Computed values

dangling bond on an N atom bonded to three Ga, near Si₃N₄/polar-Al₀.₂₅Ga₀.₇₅N interfaces, 0.9 Å into the Al0.25Ga0.75N from interface 2, the N face, (000-1), of Al0.25Ga0.75N against Si3N4, total charge 0, reaction: N• + H2 → N-H + H by RPBE (remark: one path at one site in one model; the released atom ends up bonded, not free; not checked against measurements) → energy of the final state with respect to the neutral dangling bond plus free H₂ 0.17 eV, reaction energy at infinite separation of reactants and products 0.31 eV
SiO₂ on pseudomorphic Si₀.₇₅Ge₀.₂₅(110) with the in-plane lattice constant of Si, Si dangling bond (backed by three Si, a centre of the Pb family) near the interface, 0.9 Å into the Si0.75Ge0.25 from interface 1, total charge 0, reaction: Si• + H2 → Si-H + H by r²SCAN+rVV10 (remark: one path at one site in one model; the released atom ends up bonded, not free; the products have a lower arrangement; the same calculation in HSE06 missed its lab check) → energy of the final state with respect to the neutral dangling bond plus free H₂ 0.31 eV
HfO2/SiO2 on Si(110), Si dangling bond (backed by three Si, a centre of the Pb family) near the interface, 0.7 Å into the Si from interface 1, the upper (110) face of Si against SiO2, total charge 0, reaction: Si• + H2 → Si-H + H by r2SCAN (remark: one path at one site in one model; the end was held apart, and is no minimum; the same calculation in HSE06 missed its lab check) → energy of the final state with respect to the neutral dangling bond plus free H₂ 1.20 eV
three-Ga-backed N dangling-bond trap near the Al₂SiO₅-on-GaN(0001) interface, 1.1 Å into the GaN from interface 2, the N face, (000-1), of GaN against Al2SiO5, total charge 0, reaction: N• + H2 → N-H + H by r2SCAN (remark: one path at one site in one model; the released atom ends up bonded, not free; not checked against measurements) → energy of the final state with respect to the neutral dangling bond plus free H₂ -0.05 eV, reaction energy at infinite separation of reactants and products -0.12 eV
gallium dangling bond back-bonded to three arsenic atoms near the interface of HfO₂ with the (110) surface of GaAs, 1.0 Å into the GaAs from interface 1, the upper (110) face of GaAs against HfO2, total charge 0, reaction: Ga• + H2 → Ga-H + H by LC-ωPBE (remark: one path at one site in one model; the H2 is bound to the site; the released atom ends up bonded, not free; an end point may not be fully relaxed; the products have a lower arrangement; not checked against measurements) → energy of the final state with respect to the neutral dangling bond plus free H₂ 0.67 eV
As dangling bond backed by one As atom, one Ga atom and one In atom near the Al₂O₃ interface with the As-terminated (001) face of In₀.₅Ga₀.₅As, 1.4 Å into the In0.5Ga0.5As from interface 2, the lower As-terminated (001) face of In0.5Ga0.5As against Al2O3, total charge 0, reaction: As• + H2 → As-H + H by RPBE (remark: one path at one site in one model; the released atom ends up bonded, not free; the end was held apart, and is no minimum; not checked against measurements) → energy of the final state with respect to the neutral dangling bond plus free H₂ 1.03 eV
Ga DB (Sb_2O back-bonded) near Al₂O₃/GaSb(001) with Ga termination, 0.2 Å into the GaSb from interface 1, the upper cation-terminated (001) face of GaSb against Al2O3, total charge 0, reaction: Ga• + H2 → Ga-H + H by HSE06 (remark: one path at one site in one model; the released atom ends up bonded, not free; the products have a lower arrangement; not checked against measurements) → energy of the final state with respect to the neutral dangling bond plus free H₂ 0.71 eV
Si dangling bond back-bonded to three C atoms near the SiO₂/4H-SiC(11̄00) interface, 0.2 Å into the 4H-SiC from interface 1, total charge 0, reaction: Si• + H2 → Si-H + H by HSE06 (remark: one path at one site in one model; the end was held apart, and is no minimum; this method missed its lab check) → energy of the final state with respect to the neutral dangling bond plus free H₂ 0.99 eV